First-principles data

trigonal HfTe2 in P-3m1, -4.5% axial strain along [1-100] at fixed cross-section by PBE+D3(BJ) (remark: without LO-TO splitting) => ω_max(Γ) 192 cm-1
Cs2Pt3S2Se2 in Fmm2, +3% uniaxial strain along [100] by SevenNet-l3i5 (machine-learned potential) => strain-induced change in total energy 2.404 meV atom⁻¹, uniaxial stress (+ tensile, − compressive) 0.893 GPa
orthorhombic BaMgTe2O7 in Ama2, uniaxial strain ε = +1.5% along [100] by PET-OMat-S (machine-learned potential) => strain-induced change in total energy 1.771 meV atom⁻¹, uniaxial stress (+ tensile, − compressive) 2.549 GPa
orthorhombic Pb3ZrTi2O9 in Pmm2, (001) biaxial strain, ε = +0.5% by PET-MAD-S 1.6 (machine-learned potential) => atomic volume 13.5 Å³/atom